Calculated properties

With DFT-HSE06, we obtain for amorphous oxide of indium and zinc, metal atomic ratio 1:3 (remark: a learned potential made the glass) a share of the lowest empty state on In of 18 %, a share of the lowest empty state on Zn of 36 % and a share of the lowest empty state on O of 46 %.